Simulation summary

[DFT (LDA)] rhombohedral CoNi2CuAl4 [R-3m, No. 166], Ag_Ni defect, substitution level 1/8 (remark: doubtful: it includes the strain energy of another functional's geometry): energy of substitution = 1.76 eV
[DFT-HSE06] hexagonal CaRh6As4 [P-6m2, No. 187], Ge_As defect (9-fold site), substitution level 1/12: energy of substitution = -0.28 eV
[DFT-PBEsol] Sn3Ge4S3Se4 [Cm], Al substituting for Ge (site 2 of 4), 1 in 12: energy of substitution = -0.37 eV
[DFT-PBEsol] L12 Pt3In [Pm-3m], Sb substituting for Pt, 1 in 24: energy of substitution = -0.10 eV